Q: What does r²SCAN+SOC give for an indium substitutional on gallium in rhombohedral GaPd$_2$RhSc$_4$ (space group R$\bar{3}$m) (1 out of 4)?
A: The substitution energy is 0.5 eV.

Task: estimate the r2SCAN meta-GGA result for an indium substitutional on silver in tetragonal Ag$_4$Y$_3$Mg (space group P4/mmm) (1 out of 16).
Answer: substitution energy -0.6 eV

Q: What does HSE06 hybrid DFT give for a gallium substitutional on gold in cubic AuTi$_3$H$_3$ (space group Pm$\bar{3}$n) (1 out of 4)?
A: The substitution energy is 0.3 eV.

Task: estimate the rVV10 result for a bromine substitutional on sulfur (site 3 of 6) in monoclinic Sb$_3$AsS$_6$ (space group P2$_1$/m) (1 out of 24) (remark: doubtful).
Answer: substitution energy -0.5 eV

Task: estimate the r2SCAN meta-GGA result for a nitrogen substitutional on oxygen (next to 1 Mn and 2 Ti) in monoclinic MnTiO$_4$ (space group P2$_1$/c) (1 out of 24).
Answer: substitution energy 4.4 eV

Task: estimate the PET-MAD-S 1.6 (machine-learned potential) result for Hf substituting for Nb in Ti2NbSn (space group P42/mmc) (1 in 8).
Answer: substitution energy 0.0 eV

Task: estimate the DFT (PBEsol) result for a sulfur substitutional on phosphorus (next to 4 In) in tetragonal ordered In$_{0.4}$Al$_{0.6}$P (space group I$\bar{4}$m2) (1 out of 25).
Answer: substitution energy 0.1 eV

Task: estimate the rVV10 result for an antimony substitutional on germanium (site 2 of 2) in rhombohedral Ge$_2$Bi$_2$Te$_5$ (space group R3m) (1 out of 8).
Answer: substitution energy 0.4 eV

Task: estimate the r2SCAN meta-GGA result for a bismuth substitutional on tellurium in orthorhombic YAsTe (space group Pnma) (1 out of 8) (remark: doubtful: the cells may differ in a second way, such as a distortion that only some of them made, so their differences needn't come from the stated change).
Answer: substitution energy 1.9 eV

Q: What does DFT (PBEsol) give for P substituting for N (next to 3 Hf and 3 Nb) in HfNbN2 (space group P-6m2) (1 in 24) (remark: doubtful: two programs disagree under PBEsol)?
A: The substitution energy is 3.6 eV.

Q: What does r²SCAN+D3(BJ) give for a sulfur substitutional on tellurium in monoclinic Hg$_2$CdSe$_2$Te (space group Cm) (1 out of 6)?
A: The substitution energy is -0.3 eV.

Q: What does r²SCAN+D3(BJ)-ATM give for a selenium substitutional on sulfur (site 1 of 3) in orthorhombic Cu$_3$PS$_4$ (space group Pmn2$_1$) (1 out of 16)?
A: The substitution energy is 0.6 eV.

Task: estimate the HSE06 hybrid DFT result for a silver substitutional on gold (next to 6 Al) in orthorhombic Al$_5$Au$_5$Sr$_2$ (space group Pmmm) (1 out of 10).
Answer: substitution energy 0.7 eV

Task: estimate the DFT (PBEsol) result for a gold substitutional on magnesium in chalcopyrite MgSiAs$_2$ (1 out of 16).
Answer: substitution energy 1.7 eV

Task: estimate the HSE06 hybrid DFT result for a phosphorus substitutional on oxygen (site 1 of 2) in orthorhombic Ti$_2$O$_3$ (space group Immm) (1 out of 27) (remark: doubtful: the cells may differ in a second way, such as a distortion that only some of them made, so their differences needn't come from the stated change).
Answer: substitution energy 6.4 eV

Task: estimate the r2SCAN meta-GGA result for a tantalum substitutional on scandium in tetragonal Rh$_5$TiSc$_2$B$_2$ (space group P4/mbm) (1 out of 8).
Answer: substitution energy 1.9 eV

Q: What does DFT (PBEsol) give for a tellurium substitutional on bismuth (next to 3 Al and 1 Ga) in rhombohedral ordered Ga$_{0.5}$Al$_{0.5}$Bi (space group R3m) (1 out of 14) (remark: doubtful)?
A: The substitution energy is -0.4 eV.

Task: estimate the r²SCAN+rVV10 result for a zinc substitutional on silicon in trigonal VSi$_2$ (space group P3$_2$12) (1 out of 18) (remark: doubtful: it includes the strain energy of another functional's geometry).
Answer: substitution energy 1.0 eV

Q: What does SevenNet-l3i5+D3(BJ) (machine-learned potential) give for Ge substituting for Si in TiPdSi (space group Pnma) (1 in 8)?
A: The substitution energy is 0.5 eV.

Task: estimate the HSE06 hybrid DFT result for a tantalum substitutional on scandium (site 1 of 5) in tetragonal Al$_3$TiSc$_{12}$ (space group P4/mmm) (1 out of 24).
Answer: substitution energy 0.3 eV

Task: estimate the HSE06 hybrid DFT result for Pd substituting for Ti in TiS2 (space group I41/amd) (1 in 8) (remark: doubtful: it includes the strain energy of another functional's geometry).
Answer: substitution energy 4.0 eV

Task: estimate the HSE06 hybrid DFT result for a tantalum substitutional on titanium in tetragonal Pt$_2$WTiSi$_4$ (space group P4/mmm) (1 out of 4).
Answer: substitution energy 0.7 eV

Task: estimate the DFT (PBEsol) result for Sb substituting for Si in BaUSi2O8 (space group Cmcm) (1 in 4).
Answer: substitution energy 6.2 eV

Q: What does r²SCAN+D3(BJ) give for P substituting for S in CaAg2GaS4 (space group I-42m) (1 in 16) (remark: doubtful: it includes the strain energy of another functional's geometry)?
A: The substitution energy is 1.9 eV.

Task: estimate the r²SCAN+SOC result for a scandium substitutional on titanium in cubic CoMoTi$_2$ (space group Fm$\bar{3}$m) (1 out of 16).
Answer: substitution energy 1.1 eV

Q: What does MACE-MPA-0 (machine-learned potential) give for a palladium substitutional on nickel (9-fold site) in monoclinic Ni$_2$Pt$_2$TiHf$_2$As$_4$ (space group Pm) (1 out of 6)?
A: The substitution energy is 0.1 eV.

Q: What does MS0 give for a lutetium substitutional on palladium in cubic PdSe$_2$ (1 out of 8)?
A: The substitution energy is -2.6 eV.

Task: estimate the r2SCAN meta-GGA result for Cl substituting for Te (site 2 of 3) in a sheet of Ta2Te3 (1 in 18).
Answer: substitution energy -1.2 eV

Task: estimate the r2SCAN meta-GGA result for a silicon substitutional on tin in orthorhombic SnAlAu$_2$Ba (space group Cmme) (1 out of 6).
Answer: substitution energy 0.8 eV

Q: What does MACE-MPA-0 (machine-learned potential) give for a selenium substitutional on arsenic (next to 4 In) in orthorhombic ordered In$_{0.875}$Ga$_{0.125}$P$_{0.5}$As$_{0.5}$ (space group Pmm2) (1 out of 8)?
A: The substitution energy is -0.3 eV.

Q: What does DFT (PBEsol) give for a strontium substitutional on cesium in tetragonal Zn$_4$CsP$_3$ (space group P4/mmm) (1 out of 4) (remark: doubtful)?
A: The substitution energy is -0.3 eV.

Q: What does HSE06 hybrid DFT give for a silver substitutional on iron in L12 PtFe$_3$ (space group Pm$\bar{3}$m) (1 out of 24) (remark: doubtful: the cells may differ in a second way, such as a distortion that only some of them made, so their differences needn't come from the stated change)?
A: The substitution energy is -0.5 eV.